DFT results

crystal  symmetry  system  method  remark  result
PtPdSi₂  Pmc2₁  -  SCAN  -  density of electronic states g(E) within roughly 0.4 eV on either side of the Fermi level 0.235 states/eV per atom
AgLiCdSiSeS₃  P1  -  DFT-r2SCAN  -  mean bond length at the Se site for 4-fold coordination 2.527 Å
LiLaAg₂P₂  P3̄m1  -  PET-OMAD-S (machine-learned potential)  -  atomic volume 18.1 Å³ per atom
W2Mo8Cr  C2/m  (001) surface, 13.4 Å film  HSE12  -  density of electronic states g(E) within roughly 0.2 eV on either side of the Fermi level 0.466 states/eV per atom
ZnFePO₅  P1̄  -  optB88-vdW  -  maximum local spin moment 3.692 Bohr magnetons
Ag₂Te₂Se  C2/m  (010) face, 8.2 Å film  HISS  -  theoretical energy gap 0.00 eV
MgY₂In₉  P4/mmm  V_{Y}⁰ defect, 24-atom cell, from the pure elements  r²SCAN+SOC  doubtful: it includes the strain energy of another functional's geometry  defect formation energy 2.29 eV
SrAg₂Zn  R3̄m  (112̄0) face, 9.1 Å film  DFT-HSE06  -  theoretical energy gap 0.00 eV
Sc₂Pd₂Ge  C2/c  Cu_{Pd} defect, 1 in 12  DFT-PBEsol  -  density of electronic states g(E) within roughly 0.4 eV on either side of the Fermi level 0.571 states/eV per atom
ZnVO₃  Pnma  -  MACE-MPA-0 (machine-learned potential)  -  atomic volume 10.1 Å³ per atom
InSeO3F  P21/m  -  DFT-r2SCAN  -  CBM effective mass 0.58 mₑ
MgPdF₆  R3̄  Be_{Mg} defect, 1 in 4  DFT-r2SCAN  -  lattice constant a 4.941 Å; unit-cell parameter c 13.48 Å; average distance from the dopant site to its 6 nearest neighbors 2.000 Å; change in average atomic volume -1.030 %
LaTa₂Fe₃  P4/mmm  (110) face, 8.6 Å film  r²SCAN+rVV10  -  density of electronic states g(E) within roughly 0.2 eV on either side of the Fermi level 0.869 states/eV per atom; spin polarisation of the electronic states near the Fermi level -13.47 %; maximum local spin moment 2.480 Bohr magnetons
TaNbPdS₆  Cm  -  rVV10  -  density of electronic states g(E) within roughly 0.4 eV on either side of the Fermi level 0.159 states/eV per atom; VRH shear modulus G 24.13 GPa; Hill-averaged Young's modulus 61.87 GPa; frequency of the highest optical mode at Γ in the computed cell 372.0 cm⁻¹; energy relative to the composition-weighted average of Ta₂PdS₆ and Nb₂PdS₆ in their C2/m forms 0.079 meV atom⁻¹; Voigt-Reuss-Hill Poisson ratio ν_VRH 0.282
dicobalt silicide  Pnma  Ga_{Co} defect (site 2 of 2), 1 in 16  DFT-PBEsol  -  density of electronic states g(E) within roughly 0.4 eV on either side of the Fermi level 0.871 states/eV per atom; spin polarisation of the electronic states near the Fermi level -10.17 %; cell spin magnetic moment 4.095 Bohr magnetons; maximum local spin moment 0.414 Bohr magnetons
In4Ga4P7As  P1  neutral Ga vacancy (site 1 of 4), 32-atom cell, from the pure elements  DFT-PBEsol  doubtful  defect formation energy 3.71 eV
ordered Mg₀.₈₇₅Zn₀.₁₂₅  P6̄m2  Mg_{Zn}⁰ defect, 48-atom cell  DFT-r2SCAN  -  avg. 1NN radial relaxation around the defect (+ outward, − inward) 0.059 Å; maximum change in position of a host atom 0.061 Å
MgFeIr₂  Fm3̄m  V_{Fe}⁰ defect, 32-atom cell  DFT (LDA)  -  density of electronic states g(E) within roughly 0.4 eV on either side of the Fermi level 0.763 states/eV per atom; spin polarisation of the electronic states near the Fermi level 32.01 %; cell spin magnetic moment 26.6 Bohr magnetons; maximum local spin moment 3.052 Bohr magnetons
Ti₆VRh₅  C2/m  Cu_{Rh} defect (next to 4 Rh, 8 Ti and 2 V), 1 in 15  DFT-r2SCAN  -  density of electronic states g(E) within roughly 0.4 eV on either side of the Fermi level 0.799 states/eV per atom
CrV2S4  P-1  -  DFT-r2SCAN  doubtful: the cells may be in different spin or electronic states, so their differences needn't come from the stated change  density of electronic states g(E) within roughly 0.4 eV on either side of the Fermi level 0.428 states/eV per atom
Ni₂AgIn  P3̄m1  (101̄0) face, 14.6 Å film  r²SCAN+rVV10  -  workfunction 4.25 eV
TaNbW4  P-3m1  -  DFT-r2SCAN  -  density of electronic states g(E) within roughly 0.4 eV on either side of the Fermi level 0.478 states/eV per atom
BeZnS₂  Pmn2₁  (100) face, 10.8 Å film  DFT-HSE06  -  theoretical minimum direct energy gap 4.173 eV
Ag₂GeSiTe₄  Fmm2  Au_{Ge} defect, 1 in 4  DFT-r2SCAN  -  lattice constant a 8.461 Å; length of lattice vector b 9.543 Å; unit-cell parameter c 12.24 Å; average distance from the dopant site to its 4 nearest neighbors 2.838 Å; change in average atomic volume 0.385 %